monoclinic Sc2SnSeS3 (space group Cm, monoclinic) by r²SCAN → ρ_calc 3.700 g/cm³, ⟨d_NN⟩ 2.596 angstrom, a 15.25 angstrom, b lattice parameter 3.820 angstrom, c lattice constant 6.534 angstrom, lattice angle β of the conventional cell 115.2 °
trigonal TiMo2SiC4 (space group P3m1, trigonal) by r²SCAN → ρ_calc 5.409 g/cm³, ⟨d_NN⟩ 1.964 angstrom, a 3.380 angstrom, c lattice constant 9.804 angstrom, avg. NN distance at the Ti site (4 neighbors) 2.049 angstrom
tetragonal Ba4GeS5 (space group I4, tetragonal) by PBEsol → ρ_calc 4.356 g/cm³, ⟨d_NN⟩ 2.885 angstrom, a 9.742 angstrom, c lattice constant 6.284 angstrom, avg. NN distance at the Ba site (6 neighbors) 3.135 angstrom
tetragonal Cs6Au4BrCl (space group I4/mmm, tetragonal) by r²SCAN → ρ_calc 6.061 g/cm³, ⟨d_NN⟩ 3.676 angstrom, a 6.014 angstrom, c lattice constant 25.76 angstrom, mean nearest-neighbour (NN) distance of bromine for a coordination number of 8 3.665 angstrom, mean nearest-neighbour (NN) distance of chlorine for a coordination number of 8 3.665 angstrom
Ga5AlNP5 (space group Cm) by r²SCAN → ρ_calc 4.033 g/cm³, ⟨d_NN⟩ 2.225 angstrom, a 19.45 angstrom, b lattice parameter 3.758 angstrom, c lattice constant 6.505 angstrom, lattice angle β of the conventional cell 109.5 °
trigonal ordered PtSe1.75S0.25 (space group P3m1, trigonal) by r2SCAN+D3(BJ) → ρ_calc 9.089 g/cm³, ⟨d_NN⟩ 2.474 angstrom, a 7.407 angstrom, c lattice constant 5.249 angstrom, mean nearest-neighbour (NN) distance of sulfur for a coordination number of 3 2.412 angstrom, mean nearest-neighbour (NN) distance of selenium for a coordination number of 3 2.509 angstrom
rhombohedral TlPF6 (space group R-3m, rhombohedral) by r²SCAN → ρ_calc 4.925 g/cm³, ⟨d_NN⟩ 1.789 angstrom, a 7.423 angstrom, c lattice constant 7.405 angstrom, avg. NN distance at the P site (6 neighbors) 1.619 angstrom; vs lab value: TlPF6 (cubic, Fm-3m): density 4.6 g/cm³
trigonal Li2TiF6 (space group P-31m, trigonal) by r²SCAN → ρ_calc 3.227 g/cm³, ⟨d_NN⟩ 1.908 angstrom, a 4.856 angstrom, c lattice constant 4.429 angstrom, avg. NN distance at the Ti site (6 neighbors) 1.879 angstrom; vs lab value: a = 4.88, c = 4.55 Å (Li2ZrF6 type, high-pressure phase)
Ba2GaTe4 (space group P21/m) by r²SCAN → ρ_calc 5.419 g/cm³, ⟨d_NN⟩ 2.882 angstrom, a 8.175 angstrom, b lattice parameter 6.792 angstrom, c lattice constant 9.891 angstrom, lattice angle β of the conventional cell 107.5 °
hexagonal LaSiGe (space group P6/mmm, hexagonal) by r²SCAN → ρ_calc 5.764 g/cm³, ⟨d_NN⟩ 2.730 angstrom, a 4.280 angstrom, c lattice constant 8.704 angstrom, avg. NN distance at the Si site (3 neighbors) 2.471 angstrom
Hf2ZrRuN4 (space group P-6m2) by r²SCAN → ρ_calc 11.02 g/cm³, ⟨d_NN⟩ 2.235 angstrom, a 3.135 angstrom, c lattice constant 10.72 angstrom, avg. NN distance at the Ru site (6 neighbors) 2.243 angstrom
tetragonal Cu2InBS4 (space group I-4, tetragonal) by r²SCAN → ρ_calc 4.529 g/cm³, ⟨d_NN⟩ 2.106 angstrom, a 5.220 angstrom, c lattice constant 10.25 angstrom, mean nearest-neighbour (NN) distance of indium for a coordination number of 4 2.464 angstrom, mean nearest-neighbour (NN) distance of boron for a coordination number of 4 1.951 angstrom
monoclinic Ba3Ca2SnS6 (space group C2, monoclinic) by r²SCAN → ρ_calc 3.875 g/cm³, ⟨d_NN⟩ 2.901 angstrom, a 7.552 angstrom, b lattice parameter 13.01 angstrom, c lattice constant 7.400 angstrom, lattice angle β of the conventional cell 108.7 °
monoclinic MgV2O6 (space group C2/m, monoclinic), at 8 GPa by r²SCAN → ρ_calc 3.991 g/cm³, ⟨d_NN⟩ 1.739 angstrom, minimum distance from V to its nearest neighbors 1.671 angstrom, longest V bond length in the first coordination shell 2.111 angstrom, change in cell volume -20.72 %
MgO, +1.6% uniaxial deformation along [110] by r²SCAN → ρ_calc 3.564 g/cm³, ⟨d_NN⟩ 2.092 angstrom, minimum distance from O to its nearest neighbors 2.092 angstrom, longest O bond length in the first coordination shell 2.118 angstrom, mean lateral strain ε_lat -0.265 %; vs lab value: unstrained MgO (magnesia, Fm-3m): density 3.58 g/cm³
EuMnCoP2 (space group I-4m2) by PBEsol → ρ_calc 7.514 g/cm³, ⟨d_NN⟩ 2.362 angstrom, a 3.791 angstrom, c lattice constant 10.08 angstrom, avg. NN distance at the Mn site (4 neighbors) 2.194 angstrom